We ran HISS on Sn incorporated on the Ti sublattice (16-fold site) in eta-Ti₄Ni₂O (1 in 16) and found that its net spin moment of the cell is 12.87 μB and its largest spin moment on one atom is 0.613 μB.

When Hf substituting for Bi in rhombohedral BiFeO3 in R3c (1 in 6) is calculated with rMS-RPBEl (remark: doubtful), the net spin moment of the cell is 0.107 μB and the largest spin moment on one atom is 3.906 μB.

We ran DFT-r2SCAN on Cl incorporated on the Se sublattice (site 4 of 4) in ordered Mg₀.₅Zn₀.₅S₀.₅Se₀.₅ in Pm (1 in 8) and found that its net spin moment of the cell is 0.927 μB and its largest spin moment on one atom is 0.182 μB.

When Fe substituting for Sn in SnS2 in I41/amd (1 in 8) is calculated with WC, the net spin moment of the cell is 2 μB and the largest spin moment on one atom is 1.642 μB.

We ran DFT-PBEsol on Ca incorporated on the Ti sublattice (3-fold site) in Ti₄AlN₃ MAX phase (3.12% Ca) (remark: doubtful: the moment doesn't fit the electron count, so bands are partly filled on this k-mesh) and found that its net spin moment of the cell is 0.561 μB and its largest spin moment on one atom is 0.031 μB.

We ran r2SCAN+D3(BJ)-ATM on N incorporated on the O sublattice (3-fold site) in antarcticite (CaH₁₂O₆Cl₂) (1 in 12) and found that its net spin moment of the cell is 1 μB.

We ran DFT-HSE06 on Zr incorporated on the Y sublattice (6-fold site) in MgY₂O₄ (magnesium yttrium oxide) in Imma (1 in 8) (remark: doubtful) and found that its net spin moment of the cell is 0.250 μB and its largest spin moment on one atom is 0.103 μB.

When P substituting for S in MgAg2GeS4 in I-4 (1 in 16) is calculated with DFT-PBEsol, the net spin moment of the cell is 1 μB and the largest spin moment on one atom is 0.234 μB.

We ran PBEsol+U on Pt incorporated on the vanadium sublattice in Ca₃V₂O₈ (calcium vanadium oxide) in C2/m (1 in 8) and found that its net spin moment of the cell is 3 μB and its largest spin moment on one atom is 1.144 μB.

We ran DFT (LDA) on Co substituting for Al in Pt3Al in I4/mcm (1 in 8) (remark: doubtful) and found that its net spin moment of the cell is 3.443 μB.

We ran DFT (LDA) on Ni incorporated on the Co sublattice in U₂Co₃Si (uranium cobalt silicide) in P6₃/mmc (16.7% Ni) (remark: doubtful) and found that its net spin moment of the cell is 0.000 μB and its largest spin moment on one atom is 0.000 μB.

We ran DFT-r2SCAN on a neutral Mo-on-Ni antisite defect in NiMoF₆ (nickel molybdenum fluoride) in R3̄ (32-atom cell) and found that its net spin moment of the cell is 0.000 μB.